| crystal | symmetry | theory | formation energy [eV per atom] |
|---|---|---|---|
| Pu2HCl3 | C2/m | r²SCAN | -1.8 |
| Ta2CAs | R3m | r²SCAN | -0.6 |
| Hf3Nb2Sn3 | P63/mcm | r²SCAN | -0.4 |
| Cs3ZnF6 | C2/m | r²SCAN | -2.6 |
| CsIn2NpBr6 | R3 | r²SCAN+rVV10 | -1.4 |
| LaSc2ZrO | P4/mmm | r²SCAN | -1.2 |
| C14H16N2O2S | P-1 | r²SCAN+rVV10 | -0.2 |
| ErRh3B2 | P6/mmm | r²SCAN | -0.8 |
| NaAc2TaO6 | P21/c | r²SCAN | -3.3 |
| CaCuScTe3 | Pnma | r²SCAN+rVV10 | -1.2 |
| C14H13NO7 | P21 | r²SCAN+rVV10 | -0.3 |
| Cs3Sr2PuO6 | C2/m | r²SCAN | -2.5 |